[HSE] Mo2S4SeTeW, 2D slab (remark: doubtful: it includes the strain energy of another functional's geometry): ΔE_mix vs. isostructural 2D WMo2S4Se2 and 2D WMo2S4Te2 = 7.416 meV/atom